With DFT (r2SCAN), we obtain for a (213)-oriented surface of Nb5GaSi2 (I4/mcm, tetragonal) (remark: on (213)) a r2SCAN E_act for surface dissociation of H2 (gas-phase initial state) of 0 eV.
With DFT (r2SCAN), we obtain for a (0001)-oriented surface of CaZnSi (P-6m2, hexagonal) (remark: on (0001), with the saddle 0.01 eV below the gas) a r2SCAN E_act for surface dissociation of H2 (gas-phase initial state) of 0 eV.
Calculations on the (10-17) surface of Cu6Au (R-3m) with DFT (r2SCAN) (remark: on (10−17), next to Cu) yield a r2SCAN E_act for surface dissociation of H2 (gas-phase initial state) of 0.302 eV and an energy of the H2 dissociation transition state with the r2SCAN functional of 0.30 eV.
With DFT (r2SCAN), we obtain for the (010) surface of Al2SnS4 (Cccm) (remark: on (010), next to S and Sn) a r2SCAN E_act for surface dissociation of H2 (gas-phase initial state) of 0.911 eV, a DFT-r2SCAN energy of side-by-side H2 dissociation products of 0.88 eV and an energy of the H2 dissociation transition state with the r2SCAN functional of 0.91 eV.
Calculations on a (101)-oriented surface of LiZn2AlSe4 (I-42m, tetragonal) with DFT (r2SCAN) (remark: on (101), next to Li, Se and Zn) yield a r2SCAN E_act for surface dissociation of H2 (gas-phase initial state) of 0.534 eV, an Ea(H2* dissociation, r2SCAN) of 0.70 eV, an energy of the H2 dissociation transition state with the r2SCAN functional of 0.53 eV and a DFT-r2SCAN energy of side-by-side H2 dissociation products of -0.01 eV.
Calculations on a (010)-oriented surface of Sr2Cd3 (Cmcm, orthorhombic) with DFT (r2SCAN) (remark: on (010), next to Cd and Sr) yield a r2SCAN E_act for surface dissociation of H2 (gas-phase initial state) of 0.172 eV, a DFT-r2SCAN energy of side-by-side H2 dissociation products of -0.79 eV and an energy of the H2 dissociation transition state with the r2SCAN functional of 0.17 eV.
Calculations on a (100)-oriented surface of Cu2NiMn3O8 (P4332, cubic) with DFT (r2SCAN) (remark: on (100), next to Mn and O) yield a r2SCAN E_act for surface dissociation of H2 (gas-phase initial state) of 0.59 eV, an energy of the H2 dissociation transition state with the r2SCAN functional of 0.59 eV and a DFT-r2SCAN energy of side-by-side H2 dissociation products of -0.32 eV.
With DFT (r2SCAN), we obtain for a (010)-oriented surface of Dy2Pd2Ge3 (Cmcm, orthorhombic) (remark: on (010), next to Dy and Ge) a r2SCAN E_act for surface dissociation of H2 (gas-phase initial state) of 0.376 eV, an Ea(H2* dissociation, r2SCAN) of 0.63 eV, an energy of the H2 dissociation transition state with the r2SCAN functional of 0.38 eV and a DFT-r2SCAN energy of side-by-side H2 dissociation products of -0.26 eV.
With DFT (r2SCAN), we obtain for the (0001) surface of LaCu5Sn (P63/mmc) (remark: on (0001), next to Cu and La) a r2SCAN E_act for surface dissociation of H2 (gas-phase initial state) of 0.14 eV, an Ea(H2* dissociation, r2SCAN) of 0.26 eV and an energy of the H2 dissociation transition state with the r2SCAN functional of 0.14 eV.
Calculations on a (100)-oriented surface of BiSc6Se3 (P21/m, monoclinic) with the study of a molecule's splitting in DFT (r2SCAN, on a path from the gas that only a learned potential relaxed) (remark: on (100)) yield a r2SCAN E_act for surface dissociation of H2 (gas-phase initial state) of 0 eV.
With DFT (r2SCAN), we obtain for a (100)-oriented surface of BaGaAlTe4 (P4/nbm, tetragonal) (remark: on (100), nearest to Al) a r2SCAN E_act for surface dissociation of H2 (gas-phase initial state) of 1.423 eV.
Calculations on a (010)-oriented surface of Zn2TeS (Cm, monoclinic) with DFT (r2SCAN) (remark: on (010), next to S and Zn) yield a r2SCAN E_act for surface dissociation of H2 (gas-phase initial state) of 1.164 eV, a DFT-r2SCAN energy of side-by-side H2 dissociation products of 1.03 eV and an energy of the H2 dissociation transition state with the r2SCAN functional of 1.16 eV.
Calculations on a (010)-oriented surface of Ba6IrAu (C2/m, monoclinic) with DFT (r2SCAN) (remark: on (010), nearest to Ba) yield a r2SCAN E_act for surface dissociation of H2 (gas-phase initial state) of 0.254 eV and an energy of the H2 dissociation transition state with the r2SCAN functional of 0.25 eV.
With DFT (r2SCAN), we obtain for a (010)-oriented surface of CuAlTeS (Cc, monoclinic) (remark: on (010), next to Al and Te) a r2SCAN E_act for surface dissociation of H2 (gas-phase initial state) of 1.033 eV, a DFT-r2SCAN energy of side-by-side H2 dissociation products of 0.64 eV and an energy of the H2 dissociation transition state with the r2SCAN functional of 1.03 eV.
Calculations on a (101)-oriented surface of FeGa (P4/mmm, tetragonal) with DFT (r2SCAN) (remark: on (101), nearest to Fe) yield a r2SCAN E_act for surface dissociation of H2 (gas-phase initial state) of 0.08 eV.
Calculations on a (101)-oriented surface of PdCuH (P4/nmm, tetragonal) with DFT (r2SCAN) (remark: on (101), nearest to Pd) yield a r2SCAN E_act for surface dissociation of H2 (gas-phase initial state) of 0.211 eV, an Ea(H2* dissociation, r2SCAN) of 0.32 eV, an energy of the H2 dissociation transition state with the r2SCAN functional of 0.17 eV and a DFT-r2SCAN energy of side-by-side H2 dissociation products of -0.22 eV.